* AgNO3 [R3m], on the lattice of KNO3: HSE06@PBE calculated bandgap 3.67 eV
* HfSi2N4 [No. 160], (11-20)-plane biaxial strain: -3%, cell clamped out of plane: PBE CBM effective mass 0.49 mₑ